Simulation summary

Formula, Case, Method, Remark, Result
hydroxylated monoclinic HfO2(-111) slab with a terminal OH density of 2.3 nm⁻² and a bridging OH density of 2.3 nm⁻², "reaction O-H* + Ru(EtCp)2 → O-Ru(EtCp)* + EtCpH (Ru(EtCp)2 = bis(ethylcyclopentadienyl)ruthenium), 1.31 nm² surface unit cell, gas-phase pressure of 10 Pa", transition-state theory on rev-vdW-DF2//r²SCAN+rVV10, this method missed its lab check on sticking probabilities; an upper limit, "common logarithm of the net per-site reaction rate in s⁻¹ at 150 °C, competition from other reactions ignored -15.1; common logarithm of the net per-site reaction rate in s⁻¹ at 250 °C, competition from other reactions ignored -11.6; common logarithm of the net per-site reaction rate in s⁻¹ at 350 °C, competition from other reactions ignored -9.8; common logarithm of the net per-site reaction rate in s⁻¹ at 450 °C, competition from other reactions ignored -8.5"
"methylated amorphous SiO2 (a model of SiOCH), with 2.8 Si-CH3 and 1.4 OH per nm², carrying the product of O-H* + Mo(PhEt)2 → O-Mo(PhEt)(PhEt·H)*", "reaction Mo(PhEt)(PhEt·H)* + H2 → MoH(PhEt)* + PhEt·H2, 1.45 nm² surface unit cell, gas-phase pressure of 10 Pa", transition-state theory on optB88-vdW//r²SCAN+rVV10, not checked against measurements; a lower path may exist; one patch of a glass that a learned potential made; the precursor's own reaction is doubtful; the slab may have a lower form, "common logarithm of the net per-site reaction rate in s⁻¹ at 150 °C, competition from other reactions ignored -8.5; common logarithm of the net per-site reaction rate in s⁻¹ at 250 °C, competition from other reactions ignored -6.4; common logarithm of the net per-site reaction rate in s⁻¹ at 350 °C, competition from other reactions ignored -5.0; common logarithm of the net per-site reaction rate in s⁻¹ at 450 °C, competition from other reactions ignored -4.0"
bare (110) face of tungsten, "reaction WF6 → WF5* + F* at a full inhibitor layer of aniline (bound by aniline → C6H6N* + ½ H2; 2.7 per nm²), 1.48 nm² surface unit cell, gas-phase pressure of 10 Pa", transition-state theory on rev-vdW-DF2//r²SCAN+rVV10, "not checked against measurements; from a constrained structure, not a true saddle; the adsorbed precursor is ionized, so this holds only at about one per cell; the inhibitors move aside, over an unknown barrier; the product can fall back, so it assumes a further step that takes 1 s; the top may be a constrained point on the way into the layer; with estimated vibrations", "common logarithm of the net per-site reaction rate in s⁻¹ at 250 °C, competition from other reactions ignored -6.8; common logarithm of the net per-site reaction rate in s⁻¹ at 400 °C, competition from other reactions ignored -8.2; common logarithm of the net per-site reaction rate in s⁻¹ at 550 °C, competition from other reactions ignored -9.0"
bare TiN(100), "reaction [C6H5O3P]H* + Ru(EtCp)2 → [C6H5O3P]Ru(EtCp)* + EtCpH (Ru(EtCp)2 = bis(ethylcyclopentadienyl)ruthenium) at a full inhibitor layer of phenylphosphonic acid (bound by PhPO3H2 → PC6H6O3* + ½ H2; 4.5 per nm²), 1.78 nm² cell, gas at 10 Pa", transition-state theory on optB88-vdW//r²SCAN+rVV10, "not checked against measurements; from a constrained structure, not a true saddle; its electronic state is in doubt; the final products' energy is unknown; with estimated vibrations", "common logarithm of the net per-site reaction rate in s⁻¹ at 150 °C, competition from other reactions ignored -74.7; common logarithm of the net per-site reaction rate in s⁻¹ at 250 °C, competition from other reactions ignored -60.6; common logarithm of the net per-site reaction rate in s⁻¹ at 350 °C, competition from other reactions ignored -51.0"